First-principles data

Within vdW-DF3-opt2, a sheet of TaSe2 (two layers, parallel, Se over Se) is found to have an electronic DOS in a window of about ±0.2 eV centered on the Fermi energy of 0.578 states/eV per atom. Ir₄CoPtNi₂ (space group P-4m2) (superlattice with 1/1 periodicity) was studied in DFT (PBEsol), where its bulk elastic modulus equals 326 GPa. MnP-type PdGe (space group Pnma) was studied in hybrid DFT (HSE06), where its electronic DOS in a window of about ±0.4 eV centered on the Fermi energy equals 0.213 states/eV per atom. YPt₂B₂C (space group I4/mmm) was studied in hybrid DFT (HSE06), where its computed band gap equals 0.00 eV. Experiment gives it a band gap of 0 eV (LuNi2B2C type, a metal, no gap). Within DFT (r2SCAN), TiNbCu₄Al₂ (space group P4/mmm) (superlattice with 1/1 periodicity) is found to have a ρ of 6.809 g/cm^3, an average distance from each atom to its closest neighbor of 2.574 Å, a cell parameter a of 2.856 Å, a unit cell dimension c of 13.42 Å, an average nearest-neighbor distance around Ti (CN = 12) of 2.759 Å and an average nearest-neighbor distance around Nb (CN = 12) of 2.795 Å. CrCoGa (space group I4mm) was studied in DFT (PBEsol), where its net spin moment equals 0.05 μ_B/atom. Within vdW-DF-C09, SiGeSe₂S₂ (space group P1) (superlattice with 1/1 periodicity) (remark: doubtful: it includes the strain energy of another functional's geometry) is found to have a formation energy of -0.45 eV per atom. Within DFT (PBEsol), Zr₃Ti₃CN₂ (space group P-31m) (superlattice with 2/2 periodicity) is found to have a ρ of 5.904 g/cm^3, an average distance from each atom to its closest neighbor of 2.147 Å, a cell parameter a of 5.418 Å, a unit cell dimension c of 10.12 Å, an average nearest-neighbor distance around Zr (CN = 3) of 2.260 Å and an average nearest-neighbor distance around Ti (CN = 3) of 2.097 Å. Within hybrid DFT (HSE06), MgZnSbN₃ (space group Cm) (superlattice with 1/1 periodicity) is found to have a ρ of 5.302 g/cm^3, an average distance from each atom to its closest neighbor of 1.996 Å, a cell parameter a of 5.830 Å, a unit-cell edge length b of 10.14 Å, a unit cell dimension c of 5.369 Å and a β angle of the conventional unit cell of 90.22 °. CaCoRuSiGe (space group P4mm) (superlattice with 2/2 periodicity) was studied in SCAN, where its electronic DOS in a window of about ±0.4 eV centered on the Fermi energy equals 0.576 states/eV per atom. Fe₆SiGe (space group P-4m2) (superlattice with 2/2 periodicity) was studied in DFT (r2SCAN), where its net spin moment equals 1.95 μ_B/atom. Hg₂ZnCdS₄ (space group Cm) (superlattice with 1/1 periodicity) was studied in PET-MAD-S 1.6 (machine-learned potential), where its mean atomic volume equals 24.1 Å³/atom. Within DFT (r2SCAN), MgNbFe2 (space group Fm-3m) (remark: doubtful) is found to have an elastic tensor component C11 of 80.25 GPa, an elastic tensor component C12 of 107.8 GPa, an elastic tensor component C44 of 60.45 GPa and a maximum zone-centre phonon frequency ω_max of the modelled cell of 316.9 cm-1. Am₂O₂BrCl (space group P4mm) (superlattice with 1/1 periodicity) was studied in TM (remark: doubtful), where its electronic DOS in a window of about ±0.4 eV centered on the Fermi energy equals 1.298 states/eV per atom and its spin polarization P close to the Fermi level equals 100 %. Within PBEsol+DMFT, Co2Cu3Pd3 (space group Pmmn) (2 + 2 superlattice) is found to have a highest long-lived on-site d-electron moment in the paramagnetic (PM) phase of 1.867 μ_B and a largest instantaneous d-shell magnetic moment of 1.966 μ_B. Ti₂Co₂SiGe (space group P2₁/m) (superlattice with 2/2 periodicity) was studied in PET-OMat-S (machine-learned potential), where its mean atomic volume equals 13.5 Å³/atom. NbNi (space group P4/mmm) was studied in PBEsol+DMFT, where its highest long-lived on-site d-electron moment in the paramagnetic (PM) phase equals 0.111 μ_B, its largest instantaneous d-shell magnetic moment equals 1.744 μ_B and its QP mass enhancement equals 1.265. CaMgSn₂O₆ (space group Amm2) (superlattice with 1/1 periodicity) was studied in TPSS, where its electron band mass equals 0.27 m_0. TaTiCo₆ (space group I4mm) (superlattice with 1/1 periodicity) was studied in MACE-MPA-0 (machine-learned potential), where its Debye temperature (elastic) equals 414.7 K. LaNbVSi2C (space group P4/mmm) (1 + 1 superlattice) was studied in DFT (PBEsol), where its formation energy equals -0.64 eV per atom. Within DFT (r2SCAN), AuAg₂S₂ (space group I4/mmm) is found to have an electronic DOS in a window of about ±0.4 eV centered on the Fermi energy of 0.208 states/eV per atom. Co₂NiCuIn₄ (space group Pmm2) was studied in hybrid DFT (HSE06), where its electronic DOS in a window of about ±0.4 eV centered on the Fermi energy equals 0.265 states/eV per atom, its spin polarization P close to the Fermi level equals -31.46 % and its largest local spin magnetic moment μ_spin equals 1.860 μ_B. Within vdW-DF-cx, cubic perovskite CaNbO₃ is found to have an electronic DOS in a window of about ±0.4 eV centered on the Fermi energy of 0.238 states/eV per atom. Nb5V5Cr2 (space group Pmma) (2 + 2 superlattice) was studied in DFT (PBEsol), where its formation energy equals 0.05 eV per atom.